First-principles data

DD-PBE0 on HSE06 geometries run on 4H-silicon carbide, fluorine–nitrogen defect pair (F(C)–Nᵢ), 4H polytype, charge +1, spin 1/2, on the hexagonal site of C, about Cs symmetry, nucleus: C with 4 Si at 1.87 to 1.90 Å, 2.53 Å from the atom with the most spin (remark: a lower, rearranged state exists) finished: A_iso(¹³C) = 30.1 MHz, anisotropic ¹³C HFC A_aniso (A∥ = A_iso + 2A_aniso) = 10.1 MHz, integrated spin magnetization in the atom's Voronoi volume = 0.091 electrons
r²SCAN on HSE06 geometries run on C (space group Fd-3m), O on C's site, charge -1, spin 1/2, about Cs symmetry, nucleus: C with 4 C at 1.53 to 1.55 Å, 2.34 Å from the atom with the most spin (remark: in a test radical the isotropic part was over 25% off the all-electron value) finished: A_iso(¹³C) = 21.8 MHz, anisotropic ¹³C HFC A_aniso (A∥ = A_iso + 2A_aniso) = 2.49 MHz